r²SCAN+rVV10 predicts that the lithium silver bromide Li5AgBr6 [P3m1] has a CQ(⁷Li) of 0.014 MHz.
r²SCAN+rVV10 gives Sc2BC2 [I4/mmm] a calculated Eg of 0.00 eV.
DFT (r2SCAN) gives matlockite-type SrBrF a net magnetic moment μ of 0.00 Bohr magnetons per atom.
r²SCAN, from the Fermi surface gives TaNi4 intermetallic [I4/m] a mean intraband plasma frequency of 2.96 eV.